Formula  Case  Theory  Remark  Result
reaction AlH(CH3)2I* + Cu* → Al(CH3)2I* + CuH* on Al/Cu-terminated η2-CuAl(001) (axes b < c < a)  -  r²SCAN+rVV10//rev-vdW-DF2  this method puts whole depositions too far uphill  ΔE_r (each adsorbed species calculated separately) -0.80 eV
dissociation of adsorbed BHOC(CH3)(CHC(CH3)(O)) into adsorbed BOC(CH3)(CHC(CH3)(O)) and an adsorbed H atom on the (100) surface of Ir  -  optB88-vdW//rev-vdW-DF2  not checked against measurements  ΔE_r (each adsorbed species calculated separately) -0.82 eV
CH3CH(CH3)N* → CH3C(CH3)N* + H* on the Al-terminated NiAl(100) surface  -  rev-vdW-DF2  not checked against measurements  ΔE_r (each adsorbed species calculated separately) -0.41 eV
elementary step CH3NH* → CH3N* + H* on D0₂₃-type ZrAl3(110) with Al termination  -  optB88-vdW//rev-vdW-DF2  not checked against measurements  ΔE_r (each adsorbed species calculated separately) 0.15 eV
dissociation of adsorbed CH2C(O)O into adsorbed CHC(O)O and H on Rh(100)  -  RPBE//rev-vdW-DF2  not checked against measurements  ΔE_r (each adsorbed species calculated separately) 0.07 eV
the reaction CH3CH2OH* → CH3CHOH* + H* on Mo(110) precovered with 10.7 CO per nm²  1.12 nm² cell  RPBE//rev-vdW-DF2  not checked against measurements; includes a transfer of charge that depends on the cell, and is probably overstated  ΔE_r (each adsorbed species calculated separately) -0.55 eV
Langmuir–Hinshelwood step Ni(tmeda)Cl2* + Al(CH3)2Cl* → Ni(tmeda)Cl* + Al(CH3)2Cl2* on Al-terminated Ni2Al3(10-11)  tmeda: tetramethylethylenediamine  RPBE//rev-vdW-DF2  this method puts whole depositions too far uphill  ΔE_r (each adsorbed species calculated separately) -0.58 eV
the reaction Mo(C6H6)2* → Mo(C6H6)* + C6H6* on Si-terminated hexagonal MoSi2(10-11)  -  optB88-vdW//rev-vdW-DF2  this method puts whole depositions too far uphill  ΔE_r (each adsorbed species calculated separately) -2.12 eV
the reaction CH2OH* → CHOH* + H* on Al/Ru-terminated RuAl(110)  -  optB88-vdW//rev-vdW-DF2  not checked against measurements  ΔE_r (each adsorbed species calculated separately) -0.57 eV
surface reaction *HF → *F + *H on the Ru(0001) surface already carrying 11.8 fluorine atoms per nm²  cell cross-section 1.02 nm^2  r²SCAN+rVV10//rev-vdW-DF2  not checked against measurements; an adsorbed state may be short-lived  ΔE_r (each adsorbed species calculated separately) 1.38 eV
clean zincblende ZnS(110)  etch step (*Br)(*SH)2ZnBr → the surface without it + ZnBr2(g) (ZnBr2 leaving; once the site has reacted with 2 HBr), 1.22 nm^2 surface supercell  HSE06-D3(BJ)//r²SCAN+rVV10  not checked against measurements  energy of reaction with the products at infinite separation 1.41 eV
CH3NHCCH* → CH3NCCH* + H* step on a θ-CuAl2(101) slab with mixed Al/Cu termination  -  optB88-vdW//rev-vdW-DF2  not checked against measurements  ΔE_r (each adsorbed species calculated separately) 0.21 eV
Si(100)-(2×1), with one F on each dimer atom  etch step (*Ge)(*Si)(*SiF)SiF + F(g) → (*Si)(*SiF)SiF2 + *Ge• (F• breaking the Si-Ge back bond, from the Si side; Ge in place of one of the site's Si neighbours), 1.18 nm² cell  HSE06-D3(BJ)//r²SCAN+rVV10  not checked against measurements; its electronic state is in doubt  energy change from the separated reactants to the product -3.58 eV